DFT results

## Sr12Al14O33 (P1)
G0W0 with spin-orbit coupling results
theoretical band gap: 5.04 eV

## cubic Hg3CdTe4 (P-43m, cubic)
DFT-HSE06 results
theoretical band gap: 0.33 eV

## rhombohedral Sr4HfO6 (R-3c, rhombohedral)
an optimally tuned hybrid with spin-orbit coupling results
theoretical band gap: 6.20 eV

## orthorhombic LaGaO3 (Pnma, orthorhombic), start: HSE06
GW (G0W0 from HSE06) results
theoretical band gap: 6.57 eV
expt.: band gap 4.4 eV (orthorhombic perovskite)

## trigonal SrAl2Si2O8 (P-3c1, trigonal)
DFT-HSE06 results
theoretical band gap: 6.57 eV

## Ta5Al3C (P63/mcm)
DFT-HSE06 results
theoretical band gap: 0.00 eV

## triclinic Mg8ZnN6 (P-1, triclinic)
DFT-r2SCAN results
theoretical band gap: 1.86 eV

## cubic Ba2InNbO6 (Fm-3m, cubic)
evGW0 results
theoretical band gap: 5.85 eV

## Ga2Al4O9 (C2/m)
DFT-HSE06 results
theoretical band gap: 5.51 eV

## monoclinic Bi4Te3Se3 (Cm, monoclinic)
DFT-HSE06 results
theoretical band gap: 0.66 eV

## orthorhombic Sr2La2O5 (Cmcm, orthorhombic)
DFT-HSE06 results
theoretical band gap: 4.48 eV

## cubic ScTe (Fm-3m, cubic)
DFT-r2SCAN results
theoretical band gap: 0.00 eV